r²SCAN+U gives FeSn(PO4)2 [P21/m] a root-mean-square displacement of Fe along one axis at 298 K of 0.086 angstrom, a root-mean-square displacement of Sn along one axis at 298 K of 0.068 angstrom, a root-mean-square displacement of P along one axis at 298 K of 0.071 angstrom and a root-mean-square displacement of O along one axis at 298 K of 0.090 angstrom.